Computed values

At the a mean-field microkinetic model on r²SCAN+rVV10//rev-vdW-DF2 (worse than guessing on published processes) level, Mo thermal ALD process Mo(C6H6)(CO)3/HI/H2 on Mo(110) (doses: 10 Pa for 2 s then 100 Pa for 10 s then 100 Pa for 10 s, with 5 s purges) (remark: this model missed its lab check; the model has no sink for the precursor's carbon, so any that stays limits growth; no growth of Mo, with solid MoC favoured; that may be false, as this functional puts deposition too far uphill; the precursor alone deposits more if its residues can form a compound) shows a net Mo growth per cycle (400 °C) of 0.071 atoms/nm².